Computed values

According to PBEsol on rescaled r²SCAN geometries, (111) cleavage with Ge replacing Si atoms at the fracture plane in cubic silicon (Si) (Fd-3m) (germanium sheet concentration 3.9/nm², equivalent to 1 in every 2 primitive planar cells, neutral supercell, split at an interlayer distance of 2.36 Å) (remark: not checked against measurements) has a change in work of separation per Ge solute atom vs. the undoped crystal, without surface relaxation of -0.18 eV, a critical stress σc for rigid cleavage, estimated at the r²SCAN peak-stress opening of 20.7 GPa and a peak traction change Δσ_max/σ_max,0 relative to the pure crystal (estimated at the r²SCAN peak opening) of -3.3 %.

At the PBEsol on rescaled r²SCAN geometries level, (100) cleavage with Ge replacing Cu atoms at the fracture plane in cubic copper (Cu) (Fm-3m) (germanium sheet concentration 3.92/nm², equivalent to 1 in every 4 primitive planar cells, neutral supercell, split at an interlayer distance of 1.79 Å) (remark: not checked against measurements) shows a change in work of separation per Ge solute atom vs. the undoped crystal, without surface relaxation of -0.65 eV, a critical stress σc for rigid cleavage, estimated at the r²SCAN peak-stress opening of 22.3 GPa and a peak traction change Δσ_max/σ_max,0 relative to the pure crystal (estimated at the r²SCAN peak opening) of -10.6 %.